First-principles data

formula; space group; case; functional; remark; result
interstitial O near the interface of amorphous La2O3 on amorphous SiO2; -; 3.2 Å into the amorphous La2O3 from interface 1, bonded to 4 La + 1 O at charge +2, bonded to 4 La at charge -2, Fermi level at the VBM of amorphous La2O3, against O2 molecules; HISS; "one site in one model; includes a wider rearrangement of the stack; the defect moves or rebonds away from this site; not converged with the cell's size; its depth differs with its charge; not checked against measurements"; E_f (q = -2) 3.84 eV
GeSe in non-crystalline form; -; reaction Ge-Se + H2 → Ge-H + H-Se of one molecule with one Ge-Se bond, mean from a sample of 3 typical bonds; r²SCAN on r²SCAN+rVV10 geometries; "the same calculation in r2SCAN+rVV10 missed its lab check on reaction energies; a learned potential made the glass; many such bonds gave no path; at some sites the attacked bond doesn't fully break; at some sites it includes a lasting rearrangement of the glass"; product-state energy with the free molecule plus empty glass as the zero of energy (negative = more stable) 1.29 eV
monoclinic arsenic selenide; -; substitutional I on the Se site, Wyckoff position 4e, coordinated by 2 As at 2.43 Å on average; DD-RSH-CAM; "a charge may not be stable; this method missed its lab check on levels"; spectral width of the emission at T = 300 K (h⁺ capture, initial q = 0) 0.36 eV
β-Si3N4(0001) covered with NH2 (6.0 nm⁻²) and NH (6.0 nm⁻²); -; band of the symmetric N-H stretch of NH2 bonded to Si (one mode per cell) at the reacting site before the step N-H* + N-HfCl3* → (N)2HfCl2* + HCl (earlier: HfCl4 binds at N-H and loses Cl as HCl), slab model with a cell area of 1.5 nm²; r²SCAN+rVV10; -; "d_avg of the bonds involved in the stretching mode 1.008 Å; Cartesian spring constant between the bonded atoms along the internuclear axis 43.0 eV/Å²"
CHCCCHO* → CHCCCH* + O* on Ir(100); -; -; harmonic transition-state theory on RPBE//rev-vdW-DF2; -; "log10 of the forward rate constant in s⁻¹ at 200 °C 2.0; log10 of the forward rate constant in s⁻¹ at 300 °C 3.9; log10 of the forward rate constant in s⁻¹ at 400 °C 5.3; 300 °C reverse rate constant per site at unit coverages, log10(k/s⁻¹) -0.5"
bare amorphous InGaZnO4; -; "surface Zn atom (bonded to 3 O, and to C of the adsorbate; 1.1 Å below the adsorbate-free surface's top heavy atom; one of 2 alike) beside adsorbed InCp (with a ligand detached from its metal), coverage 0.86 per nm²"; HSE06 ΔSCF on r²SCAN+rVV10 geometries; "its lab check passed, but had no case like this; one small patch, and a learned potential made the glass; partly dissociated, with a bond stretched by over 18%"; Zn 2p3/2 binding energy shift relative to the substrate peak 0.07 eV
bare TiN (100) substrate; -; "C atom (in C12H29N3Ta; bonded to 3 H and C; one of 7 alike) of the adsorbed product of the step Ta(NtBu)(NEt2)3 → Ta(NtBu)(NEt2)2* + NEt2*, adsorbed at a surface density of 0.86 × 10¹⁴ per cm²"; PBEsol ΔSCF on r²SCAN+rVV10 geometries; "not checked against measurements; the product may have lower forms; the hole is probably overscreened in this small cell"; core-level C 1s binding-energy shift (relative to C bonded to 3 H and C in gaseous Ta(NtBu)(NEt2)3, C-C 1.53 Å, after adding the adsorbate-free surface's work function) -1.19 eV
CH3CHCH2* on Al-terminated NiAl(100); -; -; detailed balance with unit sticking on rev-vdW-DF2; this method missed its lab check on binding energies; "log10(kd/s⁻¹) for desorption at 200 °C -0.3; log10(kd/s⁻¹) for desorption at 300 °C 2.8; log10(kd/s⁻¹) for desorption at 400 °C 4.9"
reaction CoCp(CO)2* → Co(CO)2* + (Cp)* on Si-terminated CoSi2(111) precovered with 6.1 Co per nm²; -; periodic surface cell of 1.49 square nanometres; harmonic transition-state theory on optB88-vdW//rev-vdW-DF2; "the same calculation in rev-vdW-DF2 missed its lab check on clean surfaces' barriers; an adsorbed state may be short-lived; it may split as it lands; may be too fast, as any rise to the separated fragments isn't counted; DFT didn't follow the whole path"; "log10 of the forward rate constant in s⁻¹ at 200 °C 4.8; log10 of the forward rate constant in s⁻¹ at 300 °C 6.4; log10 of the forward rate constant in s⁻¹ at 400 °C 7.5"
HfZrO4; Pc; Rh on Hf's site, net spin 1 μB at charge -4 and 0 μB at charge -5, in a metastable form at charge -5; DFT (r2SCAN); "it has rearranged away from the named sites; one charge is never the lowest (negative U); such energies were too low in their lab check"; vertical photoionization energy for electron emission from charge state -5 1.33 eV
Si(110) slab with H atoms on the remaining surface sites; -; band of the Si-H stretch of SiH bonded to three Si (2 modes per cell) beside the reacting site before the step SiHCl3(g) → SiHCl2* + Cl* (at two bonded surface atoms (bare Ge and bare Ge)), slab model with a cell area of 1.3 nm²; rev-vdW-DF2; -; harmonic vibrational frequency (intensity-weighted average) 2077 1/cm
amorphous In-Ga-O with In:Ga = 1:5; -; "Ga atom (neighbours O at 1.84, 1.88, 1.94, 1.95 and 2.30 Å; nearest metal Ga at 2.81 Å; 4.32 Å from the defect) at an O vacancy with one H 3.0 Å away (charge 0; as H on metal; the missing O was bonded to 3 Ga; the metals nearest to the vacant site are Ga at 1.6 Å, Ga at 1.8 Å, Ga at 2.2 Å, Ga at 3.5 Å and Ga at 3.5 Å)"; DFT (r2SCAN); "a learned potential made the glass; this form is never the stable one in HSE06"; "l = 0 component of the spin population in the atom's PAW augmentation sphere 0.004 electrons; atomic p spin population (PAW sphere) 0.003 electrons; atomic d spin population ρd within the PAW radius 0.001 electrons"
ZB gallium(III) arsenide; -; substitutional Sn on the As site, RTA at 300 K, q = +1, S = 2/2, n_def = 1×10²⁰ cm⁻³, without phonon–carrier scattering; HSE06 (partly with r²SCAN force constants) + T-matrix and Boltzmann transport; "the same calculation in r2SCAN missed its lab check on dopants that give free carriers; the defect's scattering is probably a little low; leaves out scattering by the defect's spin or reorientation; rough, as its electronic state depends on the k-points"; "cut-off frequency below which phonon modes account for 50% of the lattice heat conduction 1.4 THz; phonon mean free path at 50% cumulative thermal conductivity 210 nm"
intermediate in the aqueous cleavage of the Si-O bond of Si(OH)3-OH by HF2⁻; -; "2 further explicit waters, etchant at 1 mol/L, associative path; at this point: adduct"; B3LYP-D4/C-PCM; -; "Si(central)–O(leaving) bond length 1.759 Å; Si-F bond length (entering group) 1.757 Å; bond angle between the newly attached and departing groups 179 degrees"
pristine (111) facet of Rh; -; ordered monolayer of the amine C4H11N (R-NH2 → RNH2*, R = butyl), 5.36 molecules/nm², 1 per cell; BEEF-vdW on rev-vdW-DF2 geometries; "this kind of calculation missed its lab check; such changes were mostly too negative"; coating-induced work function change -3.28 eV
amorphous Ga-Zn oxide (Ga:Zn = 1:1); -; "O atom (bonded to 2 Ga and 1 Zn; 2.70 Å from the defect) at an O vacancy (charge 0; the missing O was bonded to 2 Ga and 1 Zn; nearest metals Zn at 1.4 Å, Ga at 1.7 Å, Ga at 3.0 Å, Ga at 3.1 Å and Ga at 3.4 Å)"; HSE06 on r²SCAN geometries; "such values missed their lab check; a learned potential made the glass"; nuclear quadrupole coupling constant C_Q of ¹⁷O 4.65 MHz
O vacancy near the interface of nitrided SiO2 on Si0.75Ge0.25(110) strained to Si; -; at a depth of 3.4 Å in amorphous SiO2 from interface 1, 2-fold coordinated by Si; hybrid DFT (HSE06); "one site in one model; one charge is only metastable; this method missed its lab check"; mass-weighted structural difference between the equilibrium geometries in charge states +2 and +1 3.7 amu^½ Å
a-InGaZnO (In:Ga:Zn = 1:3:6); -; "O atom (bonded to 4 Zn; 2.92 Å from the defect) at an O vacancy holding two H (charge +2; as one H on metal and a hydroxyl; the missing O was bonded to 2 Ga and 1 Zn; nearest metals Ga at 1.8 Å, Ga at 1.9 Å, Zn at 2.6 Å, Zn at 3.2 Å and Ga at 3.4 Å)"; DFT (r2SCAN); "such values missed their lab check; a learned potential made the glass; the sign means little, as η is near 1"; "nuclear quadrupole coupling constant C_Q of ¹⁷O 2.28 MHz; electric field gradient asymmetry parameter 0.90"
Ba-Ta co-doped m-HfO2 (P21/c), 3.12 cat% Ba and 6.25 cat% Ta; -; zero pressure, one Hf29Ta2BaO64 SQS; DFT (LDA); -; "one third of the trace of the static dielectric tensor at fixed strain 18.6; ε_min^S (static, smallest principal value) 14.9; median principal value of the static relative permittivity tensor, constant strain 19.5; maximum principal static dielectric constant, strain-clamped 21.3"
a-InGaZnO (In:Ga:Zn = 5:1:3); -; "Ga atom (neighbours O at 1.80, 1.85, 1.87 and 1.89 Å; nearest metal Ga at 3.25 Å; 2.45 Å from the defect) at interstitial H (charge +1; as a hydroxyl; nearest metals In at 2.5 Å, Ga at 2.5 Å, Zn at 2.9 Å, In at 2.9 Å and In at 3.1 Å)"; HSE06 ΔSCF on r²SCAN geometries; "not checked against measurements; a learned potential made the glass; includes a lasting rearrangement of the glass; without the cell's charged background, about 0.2 eV higher per unit of positive charge"; core-electron binding energy shift ΔCEBE of Ga 2p from the Ga mean in the defect-free film 0.32 eV
initially clean α-Al2O3(1-102) surface after adsorption of 6.6 HBr molecules per nm²; -; removal of one surface atom as H2O(g), in-plane supercell area: 1.22 nm2; r²SCAN+rVV10; "not checked against measurements; a rebuilt layer, which a real surface needn't reach; an upper bound"; ΔE_removal at the most favorable site found, with any ligands drawn from the surface 2.67 eV
reaction Al(N(CH3)2)2Cl* → Al(N(CH3)2)Cl* + N(CH3)2* on Al-terminated D023-ZrAl3(110); -; -; optB88-vdW//rev-vdW-DF2; the same calculation in rev-vdW-DF2 missed its lab check; "activation barrier relative to the adsorbed reactant 0.70 eV; ETS − E(gas-phase reactant) -2.32 eV"
hydroxylated (101) face of α-cristobalite (SiO2) bearing 4.9 Q³ silanols per nm²; -; "etch step (*O)3SiF + HF(g) + H2O(g) → (*O)2SiF2 + *OH + H2O(g) (HF breaking the Si-O back bond, with H2O as the proton's relay; biaxially strained by -2%), lateral cell size: 1.57 nm²"; transition-state theory on r²SCAN+rVV10; "this method missed its lab check on barriers; the products lie above the transition state"; "log10 of the rate constant in s⁻¹ for reaction from the adsorbed state at 25 °C -9.7; log10 of the rate constant in s⁻¹ for reaction from the adsorbed state at 250 °C -0.7; log10 of the rate constant in s⁻¹ for reaction from the adsorbed state at 600 °C 4.1"
hexagonal La2O3; P-3m1; Ni on La's site, charge -2, spin 1/2, about C1 symmetry, nucleus: Ni with 3 O at 1.94 to 2.10 Å and 2 La at 3.00 to 3.02 Å, part of the defect and with the most spin; DD-PBE0 on HSE06 geometries; -; spin density integrated over the atom's Voronoi cell 0.961 electrons